Simulation summary

PET-OMAD-S (machine-learned potential) run on tetragonal Al3AsSb2 (I-4m2) finished: elastic tensor component C44 = 39.12 GPa, Poisson's ratio (Voigt–Reuss–Hill average) = 0.267, theoretical Vickers hardness (Hv, empirical model) = 4.543 GPa, longitudinal sound speed in the polycrystalline material = 4.801 km s⁻¹, vt (polycrystal) = 2.708 km s⁻¹, Debye temperature from elastic wave velocities = 299.2 K